Simulation summary

BiPTe$_{2}$I$_{2}$ (Pm, #6) | r²SCAN (remark: doubtful) | relative permittivity ε$_{r}$ (electronic contribution, averaged over directions): 11.62 | n$_{∞}$ (orientational average): 3.408